DFT results

Within revTPSS, LaAu (space group No. 63) is found to have a density of states within about 0.2 eV of the Fermi energy of 0.765 states/eV per atom and a mean Fermi velocity ⟨vF⟩ of 4.183 10⁵ m/s.